| formula | space group | case | lab value | theory | remark | result |
|---|---|---|---|---|---|---|
| ordered In<sub>0.5</sub>Ga<sub>1.5</sub>Te<sub>3</sub> | Cm | - | - | r2SCAN | - | net magnetic moment 0.0 μB per atom |
| Mg<sub>4</sub>ReN<sub>5</sub> | I-4 | - | - | r2SCAN | - | formation energy -0.8 eV per atom |
| Na<sub>2</sub>Bi<sub>2</sub>Sc<sub>3</sub>F<sub>17</sub> | P-1 | - | - | r2SCAN+rVV10 | - | formation energy -3.5 eV per atom |
| thulium silver telluride (TmAgTe2) | P-3m1 | - | TmAgTe2 (trigonal, CuScS2 type, P3m1): density = 7.93 g/cm³ (X-ray) | HSEsol | - | density 8.12 g/cm³ |
| K<sub>4</sub>GaCr<sub>2</sub>F<sub>12</sub> | I4<sub>1</sub>md | - | - | r2SCAN | - | volume 14 Å³ per atom |
| ScZnAl | R-3m | - | - | PBE | - | formation energy -0.4 eV per atom |
| BaCo<sub>3</sub>O<sub>4</sub> | Pmm2 | - | - | r2SCAN+U | - | density 6.36 g/cm³ |
| PtAl<sub>2</sub>Cl<sub>2</sub> | P-3m1 | - | - | r2SCAN+rVV10 | - | volume 25 Å³ per atom |
| Lu<sub>2</sub>B<sub>4</sub>O<sub>8</sub>(C<sub>2</sub>O<sub>4</sub>) | P-1 | - | - | r2SCAN | - | formation energy -2.6 eV per atom |
| BeMn2Si2O7 | P21 | - | - | r2SCAN+U+rVV10 | - | density 3.76 g/cm³ |
| double perovskite Nd<sub>2</sub>CoMnO<sub>6</sub> | - | - | - | r2SCAN+U | - | formation energy -2.8 eV per atom |
| AgNbSe2 | P63mc | - | - | r2SCAN+rVV10 | - | mass that the first step gives off as Se 8.8 % |
| NpOsZn | R3m | - | - | PBE | - | largest atomic moment 3.33 μB; magnetisation 0.00 T; size of the spin polarisation at Fermi level 0.0 %; lead of parallel spins over the best other order -14 meV per magnetic atom |
| Ga<sub>2</sub>AlN<sub>3</sub> | Cmc2<sub>1</sub> | - | - | r2SCAN | - | net magnetic moment 0.0 μB per atom |
| Fe3F10 | P-1 | - | - | PBE | - | formation energy -2.1 eV per atom |
| Ca<sub>3</sub>PCl<sub>3</sub> perovskite | - | - | - | PBE | - | calculated band gap 1.9 eV |
| ScMgCo4 | F-43m | - | - | r2SCAN | - | largest atomic moment 1.75 μB; magnetisation 0.81 T; size of the spin polarisation at Fermi level 62 %; lead of parallel spins over the best other order 96.7 meV per magnetic atom |
| Os<sub>3</sub>C<sub>5</sub>O<sub>5</sub>Br<sub>7</sub> | P1 | - | - | r2SCAN+rVV10 | the magnetic order is undecided | net magnetic moment 0.0 μB per atom |
| NiBr<sub>2</sub>Cl<sub>2</sub> | P-3m1 | start: HSE06 | - | spin-polarised G0W0 from HSE06 | - | margin from the conduction edge up to the lowest empty d level by G0W0 from HSE06 0.00 eV |
| NbAuZn | P6<sub>3</sub>/mmc | - | - | r2SCAN | - | formation energy -0.1 eV per atom |
| Pb<sub>2</sub>OF<sub>2</sub> | P4<sub>2</sub>/mcm | - | - | HSE06 | - | calculated least direct gap 3.95 eV |
| Tl2VBr2Cl4 | Fmmm | - | - | r2SCAN+rVV10 | - | largest atomic moment 0.94 μB; magnetisation 0.00 T; lead of parallel spins over the best other order -1 meV per magnetic atom |
| K2CrCl6 | I4/mmm | - | - | r2SCAN+U | the magnetic order is undecided | largest atomic moment 2.12 μB; magnetisation 0.00 T; size of the spin polarisation at Fermi level 0.0 %; lead of parallel spins over the best other order -2 meV per magnetic atom |
| Rh<sub>3</sub>Sb<sub>2</sub>S<sub>2</sub> | I2<sub>1</sub>3 | - | - | r2SCAN | - | formation energy -0.4 eV per atom |